Simulation summary

[r²SCAN] FeBiCl (Pmn21): net magnetic moment μ = 1.04 Bohr magnetons per atom
[rSCAN] Pb₂FeTaO₆ (No. 25) (remark: not the ground state): net magnetic moment μ = 0.49 Bohr magnetons per atom
[PBEsol] LaFeO₃ (No. 167), ferromagnetic configuration: net magnetic moment μ = 0.59 Bohr magnetons per atom; vs experiment: LaFeO3 (orthorhombic perovskite, Pnma): saturation moment per atom 0.0088 μB (single crystal, in a saturating field, weak ferromagnetic moment of canted antiferromagnet, bulk)
[r²SCAN] SmPd₂Ga₂ (No. 139), -0.8% [100] uniaxial strain (remark: doubtful: the cells may be in different spin or electronic states, so their differences needn't come from the stated change): net magnetic moment μ = 1.21 Bohr magnetons per atom